Computed values

| Formula | Symmetry | Theory | Remark | Result |
|---|---|---|---|---|
| TiNb$_2$C$_2$ | Immm | HSEsol+SOC | - | volume 12 Å³ per atom |
| MgMoSe$_4$ | P2/c | PET-OMat-S (machine-learned potential) | - | formation energy -0.4 eV per atom |
| Mn$_4$Pd$_3$Cu | P4/mmm | HISS | not the ground state | magnetic moment 2.4 μB per atom |
| YAuNi | Imma | HSE06 | - | calculated band gap 0.0 eV |